DFT results

| Formula | Space group | lab value | Functional | Result |
|---|---|---|---|---|
| Cs2RbBiCl6 | P21/c | - | r²SCAN+rVV10 | average volume per atom 36.1 Å³ per atom |
| CsAu5S4 | P2/m | - | HSEsol | heat of formation -0.29 eV/atom |
| MnCu2BeAs | P4/nmm | - | r²SCAN+rVV10 | heat of formation -0.16 eV/atom |
| CsMn4As3 | P4/mmm | - | DFT-PBE | D_calc 5.32 g/cm3; ΔE vs. competing phases 48 meV per atom; atomization energy per atom 3.39 eV/atom; density of states at the Fermi level 0.21 per eV per atom |
| SrBiMn2O6 | I4mm | - | DFT-r2SCAN | maximum local magnetic moment 2.95 Bohr magnetons; saturation magnetisation μ_0M_s 0.70 T; spin polarization ratio at the Fermi energy (absolute value) 100 %; E(lowest non-FM order) − E(FM) 20 meV per magnetic atom |
| B20 CrSi | - | band gap 0 eV (metallic, no gap) | DFT-r2SCAN | calculated Eg 0.00 eV |
| RbSbTe2 | R-3m | - | an optimally tuned hybrid with spin-orbit coupling | calculated Eg 1.02 eV |
| Ag3F8 | P-1 | - | DFT-r2SCAN | D_calc 4.75 g/cm3; ΔE vs. competing phases 11 meV per atom; atomization energy per atom 2.63 eV/atom |